* amorphous InGaZnO4 (cooled at 270 K/ps), In atom (neighbours O at 2.09, 2.12, 2.13, 2.22, 2.41 and 2.56 Å; nearest metal Zn at 3.19 Å; 3.37 Å from the defect) at an O vacancy (charge +2; the missing O was bonded to 1 In, 1 Ga and 2 Zn; nearest metals Zn at 1.6 Å, In at 2.3 Å, Zn at 2.3 Å, Ga at 2.7 Å and In at 3.4 Å): r2SCAN ΔSCF (remark: not checked against measurements; a learned potential made the glass; without the cell's charged background, about 0.2 eV higher per unit of positive charge) EB(In 3d) − ⟨EB(In 3d, defect-free film)⟩ 0.54 eV